Computed values

r2SCAN+rVV10 run on alpha-tin monoxide [P4/nmm], Si_i defect (remark: a lower state may be missing; the spin is unsure) finished: unpaired electron number in the q = +1 state = 1, μ_Si in the PAW sphere at defect charge state q = +1 = 0.00 μ_B
ωB97M-V/C-PCM//B3LYP-D4 run on the aqueous oxidation of the Ge-Si bond of Ge(SiH3)(OH)2-SiH3 (a cluster model of SiGe) by H2O2 with HF, 3 further explicit waters, etchant at 1 mol/L, its parts already together, multistep oxidation (remark: this method missed its lab check) finished: G_rel of the reactant complex (RC) at 25 °C, with the infinitely separated reactants set to zero = 21.8 kJ mol⁻¹, Gibbs free energy of the first transition state (Ge-F bond formation and 2 H transfers) relative to the separated reactants at 25 °C = 45.4 kJ mol⁻¹, Gibbs free energy of the first intermediate (adduct) relative to the separated reactants at 25 °C = 39.9 kJ mol⁻¹, Gibbs energy of the second transition state relative to the separated reactants (Si-F forms and Ge-F breaks, 25 °C) = 62.1 kJ/mol, Gibbs energy of the second intermediate relative to the separated reactants (with the bond whole, 25 °C) = 50.6 kJ/mol, relative Gibbs energy of TS3 (Ge-Si scission and H transfer, 25 °C, separated reactants = 0) = 62.5 kJ mol⁻¹
r2SCAN+rVV10 run on Cl-covered Ag(100) at a coverage of 3.0 Cl atoms/nm², starting from the clean surface, reaction Cl(g) → Cl(surface), simulation cell with a 1.33 nm² cross-section parallel to the surface (remark: this method missed its lab check) finished: average ΔE of reaction over the coverage range from zero to the present coverage = -3.49 eV
PBEsol run on a 2-atom Mo cluster on TiN(111), with a full layer of F in the places of the next N, lowest form found, unreacted with the surface (remark: the same calculation in r2SCAN+rVV10 missed its lab check; rests on an intact structure that is metastable against reacting with the surface; an idealized termination) finished: average adatom–adatom binding energy per atom of the cluster, isolated-adatom reference (positive = attractive) = 2.33 eV, E_detach (one atom to an isolated adatom) = 4.67 eV, formation energy per atom relative to the bulk metal = 4.73 eV, cohesive energy per atom of the adsorbed cluster, including its bonding to the surface, vs. free atoms (positive = bound) = 2.39 eV
TASK on r2SCAN geometries run on Br-doped SnO2 (P42/mnm, 3.12% of O sites substituted, 1.7×10²¹ cm⁻³), periodic array of neutral dopants, at the undoped r2SCAN lattice, site symmetry m, no spin-orbit coupling (remark: not checked against measurements; another form is close in energy, and other methods may prefer it) finished: Fermi energy measured from the bottom of the conduction band = 1.457 eV
r2SCAN with HSE06 band edges run on rutile GeO2 [P42/mnm], Sb on Ge's site (remark: a further charge may be stable; this method missed its lab check) finished: most positive stable charge = 1 e, lowest charge state that is stable = 0.00 e
HSE06 run on silicon (Si), Zn_Si defect, lowest-energy configuration for each charge state (remark: the spin is unsure) finished: (1-/0) charge transition level above the VBM = 0.32 eV, pressure dependence of the (0/-1) level above EV, d(ET − EV)/dP = -5 meV/GPa, d(EC − ET)/dp, 0/-1 level = -13 meV/GPa [measured: Si (Fd-3m): defect level above the valence band = 0.31 eV (for Zn, acceptor, 0/- level)]
r2SCAN run on MgO [Fm-3m], N on O's site, in its lowest form at each charge (remark: not checked against measurements) finished: (0/1+) charge transition level above the VBM = 0.43 eV, pressure dependence of the (+1/0) level above EV, d(ET − EV)/dP = -7 meV/GPa, d(EC − ET)/dp, +1/0 level = 68 meV/GPa